Computed values

At the RPBE level, MgAu₂TiGe₂ (space group R3m) (remark: doubtful: it includes the strain energy of another functional's geometry) shows a formation energy of -0.30 eV per atom.
At the MACE-MPA-0+D3(BJ) (machine-learned potential) level, titanium orthosilicate (TiSiO₄) (space group Cmmm) shows a volume of 9.1 Å³ per atom.
At the PBE+D3(BJ) level, an ultrathin sheet of MoSSe (space group P3̄m1) (2 layers) shows a cleavage energy of 0.53 J/m².
According to MACE-MPA-0 (machine-learned potential), RbCdHg₃As₃ (space group Pmm2) (remark: doubtful: it relaxed to a cell whose proportions differ from the given one's by over 8%) has a transverse speed of sound in a polycrystal of 0.961 km/s and an elastic Debye temperature of 106.6 K.